First-principles data

Calculations on FeCo₄Al in C2/m, no. 12 with r2SCAN meta-GGA yield a 11 component of the elastic stiffness tensor in Voigt notation of 302 GPa, a 12 component of the elastic stiffness tensor in Voigt notation of 144 GPa, a 13 component of the elastic stiffness tensor in Voigt notation of 110 GPa, a 22 component of the elastic stiffness tensor in Voigt notation of 257 GPa, a 23 component of the elastic stiffness tensor in Voigt notation of 141 GPa and a 33 component of the elastic stiffness tensor in Voigt notation of 275 GPa.
Calculations on RbAgLaBr₅ in C2/c, no. 15 with HSE06 hybrid DFT yield a calculated bandgap of 4.40 eV.